First-principles data

Formula, Space group, Functional, Result
C15 YRh₂, -, r2SCAN, Drude plasma energy ħΩ_p 3.66 eV; root mean square (RMS) electron velocity on the Fermi surface 4.43 ×10⁵ m/s; λ × ρ_0 16.6 ×10⁻¹⁶ Ω m²
ZrRhAu₂, #129, r2SCAN, Drude plasma energy ħΩ_p 4.80 eV; root mean square (RMS) electron velocity on the Fermi surface 5.32 ×10⁵ m/s; λ × ρ_0 12.3 ×10⁻¹⁶ Ω m²; lowest plasma frequency ω_p 4.68 eV; maximum Drude plasma frequency 4.86 eV; ρλ along the most favorable axis 11.5 ×10⁻¹⁶ Ω m²
FeIr₃, #139, r2SCAN, Drude plasma energy ħΩ_p 5.43 eV; root mean square (RMS) electron velocity on the Fermi surface 5.05 ×10⁵ m/s; λ × ρ_0 9.28 ×10⁻¹⁶ Ω m²; lowest plasma frequency ω_p 4.61 eV; maximum Drude plasma frequency 5.80 eV; ρλ along the most favorable axis 8.71 ×10⁻¹⁶ Ω m²
Lu₃Ru₂Pd, #123, r2SCAN, Drude plasma energy ħΩ_p 4.64 eV; root mean square (RMS) electron velocity on the Fermi surface 6.66 ×10⁵ m/s; λ × ρ_0 16.1 ×10⁻¹⁶ Ω m²; lowest plasma frequency ω_p 4.49 eV; maximum Drude plasma frequency 4.94 eV; ρλ along the most favorable axis 15.7 ×10⁻¹⁶ Ω m²
RhZnGa, #12, r2SCAN, Drude plasma energy ħΩ_p 5.27 eV; root mean square (RMS) electron velocity on the Fermi surface 6.79 ×10⁵ m/s; λ × ρ_0 12.5 ×10⁻¹⁶ Ω m²; lowest plasma frequency ω_p 4.43 eV; maximum Drude plasma frequency 5.75 eV; ρλ along the most favorable axis 10.2 ×10⁻¹⁶ Ω m²
Cu₂Si₂As₃P, #5, r2SCAN, Drude plasma energy ħΩ_p 3.60 eV; root mean square (RMS) electron velocity on the Fermi surface 4.39 ×10⁵ m/s; λ × ρ_0 18.5 ×10⁻¹⁶ Ω m²; lowest plasma frequency ω_p 3.53 eV; maximum Drude plasma frequency 3.65 eV; ρλ along the most favorable axis 17.7 ×10⁻¹⁶ Ω m²
YSc₂ZrN₄, #10, r2SCAN, Drude plasma energy ħΩ_p 4.98 eV; root mean square (RMS) electron velocity on the Fermi surface 8.85 ×10⁵ m/s; λ × ρ_0 17.6 ×10⁻¹⁶ Ω m²; lowest plasma frequency ω_p 4.80 eV; maximum Drude plasma frequency 5.11 eV; ρλ along the most favorable axis 17.1 ×10⁻¹⁶ Ω m²
V₄C₂P, #63, r2SCAN, Drude plasma energy ħΩ_p 2.84 eV; root mean square (RMS) electron velocity on the Fermi surface 2.30 ×10⁵ m/s; λ × ρ_0 15.3 ×10⁻¹⁶ Ω m²; lowest plasma frequency ω_p 2.50 eV; maximum Drude plasma frequency 3.26 eV; ρλ along the most favorable axis 11.8 ×10⁻¹⁶ Ω m²
Ca₃RuIn₃Sn₂, #189, r2SCAN, Drude plasma energy ħΩ_p 2.72 eV; root mean square (RMS) electron velocity on the Fermi surface 3.38 ×10⁵ m/s; λ × ρ_0 24.9 ×10⁻¹⁶ Ω m²; lowest plasma frequency ω_p 2.01 eV; maximum Drude plasma frequency 3.76 eV; ρλ along the most favorable axis 13.9 ×10⁻¹⁶ Ω m²
TiVMo₂, #123, r2SCAN, Drude plasma energy ħΩ_p 7.21 eV; root mean square (RMS) electron velocity on the Fermi surface 4.75 ×10⁵ m/s; λ × ρ_0 5.20 ×10⁻¹⁶ Ω m²; lowest plasma frequency ω_p 6.97 eV; maximum Drude plasma frequency 7.32 eV; ρλ along the most favorable axis 5.02 ×10⁻¹⁶ Ω m²
HfTiMoAl, #99, r2SCAN, Drude plasma energy ħΩ_p 4.15 eV; root mean square (RMS) electron velocity on the Fermi surface 4.64 ×10⁵ m/s; λ × ρ_0 13.7 ×10⁻¹⁶ Ω m²; lowest plasma frequency ω_p 3.36 eV; maximum Drude plasma frequency 4.50 eV; ρλ along the most favorable axis 11.7 ×10⁻¹⁶ Ω m²
Sr₅Ag₄In, #123, r2SCAN, Drude plasma energy ħΩ_p 4.51 eV; root mean square (RMS) electron velocity on the Fermi surface 5.98 ×10⁵ m/s; λ × ρ_0 16.3 ×10⁻¹⁶ Ω m²; lowest plasma frequency ω_p 3.59 eV; maximum Drude plasma frequency 4.90 eV; ρλ along the most favorable axis 13.4 ×10⁻¹⁶ Ω m²
Mg₃V₂Al₁₈, #227, r2SCAN, Drude plasma energy ħΩ_p 2.39 eV; root mean square (RMS) electron velocity on the Fermi surface 3.02 ×10⁵ m/s; λ × ρ_0 29.0 ×10⁻¹⁶ Ω m²
Ba2MgReO6, Fm-3m, r2SCAN, Drude plasma energy ħΩ_p 1.44 eV; root mean square (RMS) electron velocity on the Fermi surface 1.67 ×10⁵ m/s; λ × ρ_0 44.8 ×10⁻¹⁶ Ω m²; transport spin polarization 100 %
ScPt₃Si₂, #12, r2SCAN, Drude plasma energy ħΩ_p 2.73 eV; root mean square (RMS) electron velocity on the Fermi surface 3.35 ×10⁵ m/s; λ × ρ_0 24.0 ×10⁻¹⁶ Ω m²; lowest plasma frequency ω_p 1.90 eV; maximum Drude plasma frequency 3.22 eV; ρλ along the most favorable axis 17.9 ×10⁻¹⁶ Ω m²
La₄Cd₂TlIn, #166, r2SCAN, Drude plasma energy ħΩ_p 2.64 eV; root mean square (RMS) electron velocity on the Fermi surface 4.02 ×10⁵ m/s; λ × ρ_0 33.4 ×10⁻¹⁶ Ω m²; lowest plasma frequency ω_p 2.63 eV; maximum Drude plasma frequency 2.64 eV; ρλ along the most favorable axis 33.3 ×10⁻¹⁶ Ω m²
Ba₃Ag₄Al₇, #12, r2SCAN, Drude plasma energy ħΩ_p 3.03 eV; root mean square (RMS) electron velocity on the Fermi surface 4.69 ×10⁵ m/s; λ × ρ_0 27.1 ×10⁻¹⁶ Ω m²; lowest plasma frequency ω_p 2.12 eV; maximum Drude plasma frequency 4.02 eV; ρλ along the most favorable axis 17.5 ×10⁻¹⁶ Ω m²
Fe₅Co₂, #139, r2SCAN, Drude plasma energy ħΩ_p 6.02 eV; root mean square (RMS) electron velocity on the Fermi surface 6.17 ×10⁵ m/s; λ × ρ_0 11.2 ×10⁻¹⁶ Ω m²; lowest plasma frequency ω_p 5.95 eV; maximum Drude plasma frequency 6.14 eV; ρλ along the most favorable axis 10.7 ×10⁻¹⁶ Ω m²
Y₂Ni₃, #64, r2SCAN, Drude plasma energy ħΩ_p 2.63 eV; root mean square (RMS) electron velocity on the Fermi surface 2.73 ×10⁵ m/s; λ × ρ_0 20.7 ×10⁻¹⁶ Ω m²; lowest plasma frequency ω_p 2.51 eV; maximum Drude plasma frequency 2.80 eV; ρλ along the most favorable axis 17.3 ×10⁻¹⁶ Ω m²
LaFe₁₀Si₂, #71, r2SCAN, Drude plasma energy ħΩ_p 3.28 eV; root mean square (RMS) electron velocity on the Fermi surface 3.13 ×10⁵ m/s; λ × ρ_0 17.9 ×10⁻¹⁶ Ω m²; lowest plasma frequency ω_p 2.94 eV; maximum Drude plasma frequency 3.59 eV; ρλ along the most favorable axis 15.9 ×10⁻¹⁶ Ω m²
La₆Ru₂PdBr₃, #12, r²SCAN+rVV10, Drude plasma energy ħΩ_p 2.35 eV; root mean square (RMS) electron velocity on the Fermi surface 4.08 ×10⁵ m/s; λ × ρ_0 38.5 ×10⁻¹⁶ Ω m²; lowest plasma frequency ω_p 0.78 eV; maximum Drude plasma frequency 3.16 eV; ρλ along the most favorable axis 21.8 ×10⁻¹⁶ Ω m²
LaCu₃Pd₄O₁₂, #204, r²SCAN+U, Drude plasma energy ħΩ_p 2.13 eV; root mean square (RMS) electron velocity on the Fermi surface 2.76 ×10⁵ m/s; λ × ρ_0 33.3 ×10⁻¹⁶ Ω m²; transport spin polarization 26 %
Sr2Ni4AlGe3, P-4m2, r2SCAN, Drude plasma energy ħΩ_p 4.19 eV; root mean square (RMS) electron velocity on the Fermi surface 4.21 ×10⁵ m/s; λ × ρ_0 12.3 ×10⁻¹⁶ Ω m²; lowest plasma frequency ω_p 3.07 eV; maximum Drude plasma frequency 4.64 eV; ρλ along the most favorable axis 9.84 ×10⁻¹⁶ Ω m²
MgCuSi, C2/m, r2SCAN, Drude plasma energy ħΩ_p 5.57 eV; root mean square (RMS) electron velocity on the Fermi surface 8.96 ×10⁵ m/s; λ × ρ_0 14.7 ×10⁻¹⁶ Ω m²; lowest plasma frequency ω_p 4.92 eV; maximum Drude plasma frequency 5.93 eV; ρλ along the most favorable axis 13.3 ×10⁻¹⁶ Ω m²